Calculations on tetragonal In5PAs4 (space group I-4m2) (+2.4% biaxial strain in the (001) plane, other dimensions held) with PBEsol (remark: without LO-TO splitting) yield a highest optical phonon frequency at Γ of 281 cm-1.
Calculations on tetragonal LaZn3Ga (space group I4mm) with WC yield a volume per atom of 19 Å³/atom.
With HSEsol, we obtain for orthorhombic ScGe (space group Cmcm) a DOS near EF (about ±0.2 eV) of 0.379 states/eV per atom and an avg. Fermi velocity vF of 5.984 10⁵ m/s.
With MS-PBEl, we obtain for LiYSn2 (space group I4/mmm) a DOS near EF (about ±0.2 eV) of 0.343 states/eV per atom and an avg. Fermi velocity vF of 6.354 10⁵ m/s.
With r2SCAN+D3(BJ)-ATM, we obtain for trigonal Nb7MoC4 (space group P3m1) a DOS near EF (about ±0.4 eV) of 0.418 states/eV per atom and a mixing enthalpy with respect to P-3m1 Mo2C and P-3m1 Nb2C of -6.675 meV per atom.
Calculations on hexagonal ScHfC2 (space group P63/mmc) with r²SCAN yield a mass density of 8.124 g cm⁻³, a mean nearest-neighbour distance of 2.316 Å, a unit-cell parameter a of 3.324 Å, a lattice parameter c of 10.58 Å and an average C-site bond length (6 nearest neighbors) of 2.330 Å.
Calculations on monoclinic LuInSi2O7 (space group C2) with PBEsol yield a ΔHf of -2.8 eV per atom.
Calculations on monoclinic Na3In2GaO6 (space group C2/m) with r²SCAN (remark: without LO-TO splitting) yield a highest optical phonon frequency at Γ of 530 cm-1.
Calculations on W7Ru (space group C2/m) with GFN1-xTB (tight binding) yield a volume per atom of 17 Å³/atom.
With PBEsol, we obtain for Cu4ZnAl (space group C2/m) (+1.5% biaxial strain in the (100) plane, other dimensions held) a mean nearest-neighbour distance of 2.572 Å, a min. Zn–1NN distance of 2.577 Å and a longest Zn–X distance (X = first-shell neighbor) of 2.706 Å.
With rVV10, we obtain for low-pressure Mg3BN3 (-0.75% biaxial strain in the (0001) plane) (remark: without LO-TO splitting) a highest optical phonon frequency at Γ of 1796 cm-1.
Calculations on cubic Zr6InAl (space group Pm-3) with SevenNet-l3i5 (machine-learned potential) yield a polycrystalline longitudinal sound velocity of 4.181 km s⁻¹, a transverse acoustic velocity vT in polycrystalline form of 1.817 km s⁻¹ and a Debye temperature derived from elastic moduli of 218.8 K.
With vdW-DF3-opt2, we obtain for cubic TiFeCoGa (space group F-43m) a lowest zone-center optical phonon frequency (negative if imaginary) of 241.8 cm-1.
With PBEsol, we obtain for hexagonal WV4C5 (space group P-6m2) (remark: without LO-TO splitting) a highest optical phonon frequency at Γ of 736 cm-1.
Calculations on orthorhombic Au3SF2 (space group Immm) (+1.6% uniaxial strain along [100]) with vdW-DF3-opt1 yield a volume per atom of 17 Å³/atom.
With LDA (VWN), we obtain for monoclinic Cu5Au (space group P2/m) a DOS near EF (about ±0.4 eV) of 0.304 states/eV per atom.
Calculations on Al5N3P2 (space group R-3m) with PBEsol yield a ΔHf of -0.7 eV per atom.
Calculations on orthorhombic BaCaPd2O6 (space group Amm2) with HSE06 (remark: without LO-TO splitting) yield a highest optical phonon frequency at Γ of 666 cm-1.
Calculations on trigonal BaCa2Bi2 (space group P-3m1) with SCAN yield an average electron effective mass of 0.51 m₀.
Calculations on orthorhombic La2PtZn (space group Amm2) with PBEsol yield a lowest zone-center optical phonon frequency (negative if imaginary) of 59.56 cm-1, a dimensionless electron–phonon coupling λel-ph of 0.775 and an average distance an electron travels between collisions at 300 K of 2.324 nm.
Calculations on LiCdSb (space group P63mc) with PBEsol (remark: doubtful: the gap is so narrow that the bands may be crossed or inverted) yield a calculated minimum vertical band gap of 0.177 eV.
With PBEsol, we obtain for tetragonal MoB2 (space group I41/amd) (on the lattice of TaB2) a DOS near EF (about ±0.2 eV) of 0.459 states/eV per atom, an intraband plasma frequency ωp (isotropic average) of 6.698 eV, a Drude plasma frequency for light polarized in the basal plane of 7.323 eV, a free-carrier plasma energy in the c direction of 5.229 eV, a product of resistivity and electron mean free path, averaged over directions of 6.900 10⁻¹⁶ Ω m² and a ρλ figure of merit for basal-plane transport of 5.903 10⁻¹⁶ Ω m².
Calculations on PbSe2 (space group Pa-3) with HSE06 yield a calculated band gap Eg of 1.0 eV.
With r²SCAN, we obtain for triclinic In4Al3GaO12 (space group P-1) a volume per atom of 10 Å³/atom.